Calculated properties

When Hf3CuAl3Si2 (P-62m) is calculated with DFT (r2SCAN), the plasma frequency ωp is 1.76 eV, the RMS Fermi velocity is 3.33 ×10⁵ m/s, the interconnect figure of merit ρλ is 56.3 ×10⁻¹⁶ Ω m², the minimum unscreened plasma frequency is 1.74 eV, the maximum plasma frequency is 1.77 eV and the resistivity–mean free path product along the best axis is 55.0 ×10⁻¹⁶ Ω m².

We ran r²SCAN+rVV10 on Hg2SiF5 (Cm) and found that its Re εr at 633 nm wavelength is -0.38 and its imaginary permittivity ε″ at 633 nm is 0.16.

When AgTe5 (Cmcm) is calculated with r²SCAN+rVV10, the volume is 29.4 Å³/atom.

When Rb2SmTmO4 (P2/m) is calculated with DFT (r2SCAN), the formation energy from the elements is -2.94 eV per atom.

We ran DFT (r2SCAN) on Ca2YHfP4 (P2/m) and found that its Bader partial charge averaged over Ca sites is 1.43 e, its Bader partial charge averaged over Y sites is 1.83 e, its Bader partial charge averaged over Hf sites is 1.98 e and its Bader partial charge averaged over P sites is -1.67 e.

When Ti2TaAl3 (Cmmm) is calculated with DFT (r2SCAN), the bulk modulus B is 136 GPa.

We ran DFT (r2SCAN) on Ce2PH2Cl (P-3m1) and found that its Bader partial charge averaged over Ce sites is 1.77 e, its Bader partial charge averaged over P sites is -1.53 e, its Bader partial charge averaged over H sites is -0.61 e and its Bader partial charge averaged over Cl sites is -0.79 e.

When YCr4C4 (I4/m) is calculated with DFT (r2SCAN), the shortest Cr–C distance is 1.90 Å and the shortest Y–C distance is 2.62 Å.

When Sr2MnZrO6 (Fm-3m) is calculated with r²SCAN+U, the avg. spin mag. moment per Mn (own + induced) is 3 μ_B.

We ran hybrid DFT (HSE06) on Na2V3Br8 (R-3m) and found that its calculated energy band gap is 4.01 eV.

When CeMoO4Cl (P21/c) is calculated with r²SCAN+U, the me* is 4.10 m0.

When NaPb2GaBr6 (R3) is calculated with r²SCAN+rVV10, the Bader partial charge averaged over Na sites is 0.87 e, the Bader partial charge averaged over Pb sites is 1.22 e, the Bader partial charge averaged over Ga sites is 0.68 e and the Bader partial charge averaged over Br sites is -0.66 e.

When Fr2VCl5 (P4/mmm) is calculated with r²SCAN+U+rVV10, the magnitude of the V spin magnetic moment with spin-orbit coupling is 1.76 μ_B.

When ZrIr4Zn2Sn (P4/mmm) is calculated with DFT (r2SCAN), the tin 5s occupation number per atom is 1.3, the EF-referenced center of mass of the occupied Sn 5s partial DOS is -9.26 eV, the tin 5p occupation number per atom is 2.9 and the EF-referenced center of mass of the occupied Sn 5p partial DOS is -5.06 eV.

We ran r²SCAN shifted to the HSE06 gap on K3NaH4 (Cmmm) and found that its optical absorption edge at 1 μm⁻¹ (direct transitions only) is 4.23 eV, its calculated absorption onset relative to the band gap is 0.17 eV, its optical absorption edge at 10 μm⁻¹ (direct transitions only) is 4.53 eV, its direct contribution to the absorption coefficient at 589 nm is 0.00 per μm and its η_max of an ideal 0.5 μm thick solar cell (direct transitions only) is 0.0 %.

When NiGaAlO4 (Imma) is calculated with r²SCAN+U, the formation energy from the elements is -2.38 eV per atom.

When Sc6HfS8 (Fm-3m) is calculated with DFT (r2SCAN), the volume is 18.6 Å³/atom.

We ran r²SCAN+rVV10 on Tl2CS3 (thallium(I) trithiocarbonate) (C2/c) and found that its 44 component of the elastic stiffness tensor in Voigt notation is 6.8 GPa, its 55 component of the elastic stiffness tensor in Voigt notation is 9.0 GPa, its 66 component of the elastic stiffness tensor in Voigt notation is 14.7 GPa, its 15 component of the elastic stiffness tensor in Voigt notation is -2.1 GPa, its 25 component of the elastic stiffness tensor in Voigt notation is 2.8 GPa and its 35 component of the elastic stiffness tensor in Voigt notation is 2.6 GPa.

When C2H7CeO8S (P-1) is calculated with r²SCAN+rVV10, the formation energy from the elements is -1.45 eV per atom.

When Rb3Cu2Br5Cl2 (I4/mmm) is calculated with r²SCAN+rVV10, the volume is 28.2 Å³/atom.

We ran r²SCAN+rVV10 on CdTe (cadmium telluride) (Pnma) and found that its G is 12.2 GPa, its Young's modulus of elasticity is 29.8 GPa, its Poisson coefficient is 0.22, its density ρ is 6.04 g cm⁻³, its bulk modulus B is 15.8 GPa and its universal elastic anisotropy (AU) is 0.96. Experiment gives CdTe (4-coordinated) a bulk modulus of 42 GPa. Experiment gives CdTe (F-43m) a shear modulus of 14.2 GPa and a Young's modulus of 38.1 GPa (literature aggregate value). Experiment gives CdTe (ZnS type (cubic), F-43m) a density of 5.858 g/cm³ (powder, 301 K, X-ray diffraction). Experiment gives CdTe (zincblende, F-43m) a Poisson's ratio of 0.41.

When La2ScPd3Ge4 (P-4m2) is calculated with DFT (r2SCAN), the volume is 20.4 Å³/atom.

When Sn2SeS3 (P-1) is calculated with r²SCAN+rVV10, the 11 component of the elastic stiffness tensor in Voigt notation is 27.8 GPa, the 12 component of the elastic stiffness tensor in Voigt notation is 18.3 GPa, the 13 component of the elastic stiffness tensor in Voigt notation is 15.9 GPa, the 22 component of the elastic stiffness tensor in Voigt notation is 111 GPa, the 23 component of the elastic stiffness tensor in Voigt notation is 30.8 GPa and the 33 component of the elastic stiffness tensor in Voigt notation is 120 GPa.

When CuNb2Se4S2 (C2/m) is calculated with r²SCAN+rVV10, the Bader partial charge averaged over Cu sites is 0.48 e, the Bader partial charge averaged over Nb sites is 1.73 e, the Bader partial charge averaged over Se sites is -0.60 e and the Bader partial charge averaged over S sites is -0.76 e.